Simulation summary

With r2SCAN, we obtain for the (101) surface of Ag2HgI4 (I-42m) (22.6 Å film) a surface energy of 0.11 J/m2.
Calculations on the (001) surface of CaSe2O5 (C2/c) (10.7 Å film) with HSE06 yield a surface energy of 0.20 J/m2.
Calculations on the (001) surface of Cu2InSn (Pmmn) (7.1 Å film) with HSE06 (remark: doubtful: it includes the strain energy of another functional's geometry) yield a surface energy of 0.82 J/m2.
With PBEsol, we obtain for the (11-20) surface of ScAl2 (P6/mmm) (6.7 Å film) a surface energy of 1.43 J/m2.
With r2SCAN, we obtain for the (11-20) surface of CsBr3 (R-3m) (12.8 Å film) a surface energy of 0.09 J/m2.
With PET-OMAD-S (machine-learned potential), we obtain for a (100)-oriented surface of Zr2TaGe2 (P4/mbm) (film 6.9 angstroms in thickness) a surface energy of 2.32 J/m2.
With HSEsol, we obtain for a (010)-oriented surface of CoIn2 (Fddd) (film 4.7 angstroms in thickness) (remark: doubtful: it includes the strain energy of another functional's geometry) a surface energy of 0.54 J/m2.
With r2SCAN, we obtain for the (11-20) surface of Sc3HfC2Sb2 (P3m1) (8.4 Å film) a surface energy of 1.51 J/m2.